Simulation summary

At the HSE06 level, AlIn$_{2}$P$_{2}$Sb (No. 164) shows an electronic density of states near the Fermi level (within about 0.2 eV) of 0.315 states/eV per atom.

At the SevenNet-0 (machine-learned potential) level, Rb2VI5Br (I4mm) (remark: doubtful: it relaxed to a cell whose proportions differ from the given one's by over 8%; without LO-TO splitting) shows a highest optical phonon frequency at Γ of 220 cm⁻¹.